Calculated properties

PBEsol predicts that the neutral aluminum self-interstitial in LaGa$_3$Al (#107) (25-site supercell) has a mean density of states in a window of roughly ±0.4 eV centred on E$_F$ of 0.456 states/eV per atom.

PBEsol predicts that Y$_4$TeSe$_2$ (#166) has a mean density of states in a window of roughly ±0.4 eV centred on E$_F$ of 0.604 states/eV per atom.

r2SCAN predicts that Sc substituting for Cu in L10 AuCu (P4/mmm) (1 in 16) has a mean density of states in a window of roughly ±0.4 eV centred on E$_F$ of 0.299 states/eV per atom.

PBEsol predicts that a neutral iridium-on-titanium antisite defect (site 1 of 2) in Ti$_5$TaIr$_2$ (#115) (32-site supercell) has a mean density of states in a window of roughly ±0.4 eV centred on E$_F$ of 1.048 states/eV per atom.

r2SCAN predicts that In substituting for As in Cu3AsS4 (P-43m) (1 in 4) has a mean density of states in a window of roughly ±0.4 eV centred on E$_F$ of 0.413 states/eV per atom.

TM gives substitutional zinc on the nickel site (next to 9 Ni and 3 Sn) in Ni$_5$Sn (#155) (substituted fraction x = 1/20) (remark: doubtful: the average over energy may be far from the value at the Fermi level itself, and can even change the other way) a mean density of states in a window of roughly ±0.4 eV centred on E$_F$ of 1.234 states/eV per atom.

r2SCAN gives substitutional antimony on the sulfur site (site 2 of 4) in Ta$_2$WMoS$_8$ (#187) (3.12% Sb doping) a mean density of states in a window of roughly ±0.4 eV centred on E$_F$ of 0.420 states/eV per atom.

MN15-L predicts that Ta$_3$TiC$_3$Si (#8) has a mean density of states in a window of roughly ±0.4 eV centred on E$_F$ of 0.303 states/eV per atom.

r²SCAN-L gives HfIrAl$_5$ (#123) a mean density of states in a window of roughly ±0.4 eV centred on E$_F$ of 0.329 states/eV per atom.

HSE06 predicts that substitutional hafnium on the tantalum site in TiTaW (#156) (substituted fraction x = 1/9) has a mean density of states in a window of roughly ±0.4 eV centred on E$_F$ of 0.775 states/eV per atom.

r2SCAN predicts that Ti$_5$NbAl$_2$C$_4$ (#164) has a mean density of states in a window of roughly ±0.4 eV centred on E$_F$ of 0.320 states/eV per atom.

HSE06 gives a neutral carbon vacancy (next to 4 Hf and 2 Mo) in Hf$_2$Mo$_2$C$_3$ (#2) (35-site supercell) a mean density of states in a window of roughly ±0.4 eV centred on E$_F$ of 0.320 states/eV per atom.

mBEEF predicts that Cu$_5$ZnO$_8$ (#119) has a mean density of states in a window of roughly ±0.4 eV centred on E$_F$ of 0.343 states/eV per atom, a spin polarization around the Fermi energy of 56.05 % and a largest on-site spin moment of 0.902 Bohr magnetons.

PBEsol predicts that VMoN$_2$ (#25) has a mean density of states in a window of roughly ±0.4 eV centred on E$_F$ of 0.450 states/eV per atom and a mixing enthalpy with respect to P$\bar{6}$m2 MoN and P$\bar{6}$m2 VN of -21.84 meV atom⁻¹.

rev-vdW-DF2 predicts that substitutional arsenic on the selenium site in TaW$_3$S$_6$Se$_2$ (#25) (substituted fraction x = 1/4) has a mean density of states in a window of roughly ±0.4 eV centred on E$_F$ of 0.304 states/eV per atom.

PBEsol gives AlB2-type molybdenum diboride a mean density of states in a window of roughly ±0.4 eV centred on E$_F$ of 0.497 states/eV per atom.

HISS gives substitutional silver on the ruthenium site in LaYRuPd (#216) (substituted fraction x = 1/8) a mean density of states in a window of roughly ±0.4 eV centred on E$_F$ of 0.413 states/eV per atom.

vdW-DF3-opt2 predicts that Ir$_2$Rh$_7$ (#162) has a mean density of states in a window of roughly ±0.4 eV centred on E$_F$ of 1.275 states/eV per atom.

PBEsol predicts that Mg4Zr2Ag3AuGa4 (Pm) has a mean density of states in a window of roughly ±0.4 eV centred on E$_F$ of 0.425 states/eV per atom and a mixing enthalpy with respect to R$\bar{3}$m Mg$_2$ZrAu$_2$Ga$_2$ and R$\bar{3}$m Mg$_2$ZrAg$_2$Ga$_2$ of 0.890 meV atom⁻¹.

PBEsol gives a neutral hafnium vacancy (next to 2 S and 4 Se) in a sheet of Hf$_2$TaSSe$_5$ (27-site supercell) (remark: doubtful) a mean density of states in a window of roughly ±0.4 eV centred on E$_F$ of 0.271 states/eV per atom.

LDA gives a neutral selenium-on-indium antisite defect in InSnSe$_3$ (#2) (30-site supercell) a mean density of states in a window of roughly ±0.4 eV centred on E$_F$ of 0.256 states/eV per atom.

PBEsol predicts that MnRu3Ga2 (P2/m) has a mean density of states in a window of roughly ±0.4 eV centred on E$_F$ of 0.710 states/eV per atom, a spin polarization around the Fermi energy of 17.66 % and a largest on-site spin moment of 2.754 Bohr magnetons.

LDA gives a neutral Ga-on-Au antisite (site 2 of 4) in Au4Ga3Sn3 (P3m1) (40-atom cell) a mean density of states in a window of roughly ±0.4 eV centred on E$_F$ of 0.344 states/eV per atom.

rev-vdW-DF2 gives substitutional germanium on the gallium site in Ca$_3$Ir$_2$Ga (#167) (substituted fraction x = 1/4) a mean density of states in a window of roughly ±0.4 eV centred on E$_F$ of 0.522 states/eV per atom.